Simulation summary

Compound	Symmetry	Method	Result
cubic Ba4P2S	Fd-3m, cubic	r2SCAN+rVV10	ratio of bulk modulus to shear modulus 5.77; v_l 3.20 km s⁻¹; transverse acoustic velocity 1.20 km s⁻¹; average sound speed v_avg 1.36 km s⁻¹; Θ_D 117 K; minimum lattice thermal conductivity 0.26 W/(m K)
monoclinic LiPuSe4Sr2	P2/m, monoclinic	r2SCAN+rVV10 shifted to the HSE06 gap	computed absorption edge offset above E_g 0.30 eV; photon energy at which the direct absorption coefficient reaches 10 μm⁻¹ 3.09 eV; direct absorption coefficient at 589 nm 0.16 per μm; theoretical maximum power conversion efficiency of a 0.5 μm thick solar cell from direct absorption 16.5 %
monoclinic EuAt2·2H2O	C2/c, monoclinic	r2SCAN	Eu-site μ_spin magnitude (incl. SOC) 6.83 μB; net spin moment μ_S from a spin-orbit calculation 6.98 μB per formula unit
orthorhombic AlFeU	Amm2, orthorhombic	r2SCAN	number of electrons in occupied 6d states per U atom 3.1; mean energy of the filled uranium 6d states measured from the Fermi level -2.61 eV; number of electrons in occupied 5f states per U atom 2.9; mean energy of the filled uranium 5f states measured from the Fermi level -0.85 eV; number of electrons in occupied 3d states per Fe atom 6.8; mean energy of the filled iron 3d states measured from the Fermi level -2.26 eV
orthorhombic AgCaLaPt	Amm2, orthorhombic	r2SCAN	nearest-neighbour bond length d(Pt–Ag) 2.93 Å; nearest-neighbour bond length d(La–Pt) 3.03 Å; nearest-neighbour bond length d(Ca–Ag) 3.08 Å
Rh9IrZn2	P4/mmm	r2SCAN	average volume of rhodium atoms by Bader partitioning 14.3 Å³; average volume of iridium atoms by Bader partitioning 15.0 Å³; average volume of zinc atoms by Bader partitioning 10.3 Å³
TmRu2	P63/mmc	r2SCAN	ρλ product along the least favorable axis 14.4 ×10⁻¹⁶ Ω m²; current spin polarisation P 1 %
tetragonal CuGa3Nd	I4mm, tetragonal	r2SCAN	R at λ = 450 nm 58 %; R at λ = 550 nm 59 %; R at λ = 633 nm 60 %; R at λ = 650 nm 58 %
hexagonal Ir6MnNb	P-6m2, hexagonal	r2SCAN	atomic volume 14.4 A^3/atom
rhombohedral Bi2MgMnO6	R3, rhombohedral	r2SCAN+U	conduction-band effective mass 0.98 m₀
cubic Al12Mg16Ti	I-43m, cubic	r2SCAN	free-carrier plasma frequency 3.47 eV; rms band velocity at the Fermi level 4.47 ×10⁵ m/s; ρ_0 × λ 21.7 ×10⁻¹⁶ Ω m²; current spin polarisation P -21 %
monoclinic C6H4BCl3N2Se	C2/m, monoclinic	r2SCAN+rVV10	E_f -0.23 eV atom⁻¹
monoclinic F4RhTl	C2/c, monoclinic	HSE06	computed E_g (direct) 2.76 eV; bandgap calculated with spin–orbit coupling (SOC) 2.62 eV; computed SOC-corrected minimum direct gap 2.76 eV
tetragonal Ba8HSb5	I-4, tetragonal	r2SCAN+rVV10	atomic volume 40.0 A^3/atom
ScZr3Zn8	P3m1	r2SCAN	average volume of scandium atoms by Bader partitioning 12.3 Å³; average volume of zirconium atoms by Bader partitioning 17.3 Å³; average volume of zinc atoms by Bader partitioning 16.9 Å³
Rb2HgCl2F2	I4/mmm	r2SCAN+rVV10	m* of holes parallel to the (001) plane 1.9 m₀